Simulation summary

Formula; Space group; System; Functional; Remark; Result
Ta4B3Sn; #194; -; HSE06 hybrid DFT; -; density of states within about 0.4 eV of the Fermi level 0.198 states/eV per atom
Cs5CuBi2(11-20) surface; #166; 16.1-Å-thick slab; r2SCAN+rVV10; -; surface energy 0.33 J/m2
ScNiP; Pnma; (001) surface, 14.0 Å film; HSE06 hybrid DFT; -; work function 2.71 eV
MgFeIr2; #225; -; SevenNet-0 (machine-learned potential); -; lowest optical phonon at the zone centre (negative if imaginary) 50.08 cm⁻¹
W2ReS4Se2; #8; two-dimensional structure, layer count 1; r2SCAN+D3(BJ); -; density of states within about 0.2 eV of the Fermi level 0.510 states/eV per atom
Sr6In2NF; Fm-3m; Sn substituting for In, 1 in 8; r2SCAN meta-GGA; -; "lattice constant a 10.56 Å; mean distance from the doped site to its 12 nearest neighbours 3.692 Å; change in volume per atom -0.564 %"
MnAl; P4/mmm; (101) surface, 10.7 Å film; DFT (PBEsol); -; magnetic moment 1.19 μB/atom
NiAuSn4(101) surface; #123; 7.4-Å-thick slab; BEEF-vdW; -; density of states within about 0.2 eV of the Fermi level 0.421 states/eV per atom
Sn3PtS7Se; #8; Sb replacing Sn (next to 6 S), 1 out of 6; HSE12s; doubtful; "calculated widest gap near the Fermi level 0.624 eV; net spin moment of the cell 0.500 μB; largest spin moment on one atom 0.074 μB"
L12 TiPd3; -; Ag replacing Pd, 1 out of 24; r2SCAN meta-GGA; -; "lattice constant a 3.900 Å; mean distance from the doped site to its 12 nearest neighbours 2.784 Å; change in volume per atom 0.571 %"
CsCrSe2; #166; -; DFT (PBEsol); -; volume 25.1 Å³/atom
CaMgSb2; -; film, in (100) orientation,, thickness ≈ 9 Å, indexed as {100} in the underlying tetragonal cell, Cd substituted for the outermost Mg; HISS; -; ionization potential 4.24 eV
Al5GaP4As2; Cm; -; LAK; doubtful: it includes the strain energy of another functional's geometry; formation energy -0.67 eV/atom
MgHfZn(100) surface; #129; 9.6-Å-thick slab; BEEF-vdW; -; density of states within about 0.2 eV of the Fermi level 0.693 states/eV per atom
Nb2CuZn3; #194; neutral Cu vacancy, vs. pure elements, 36 atoms/cell; DFT (PBEsol); -; formation energy 1.80 eV
BaCdOPo(11-20) surface; #186; 6.7-Å-thick slab; DFT (PBEsol); -; ionization potential 4.58 eV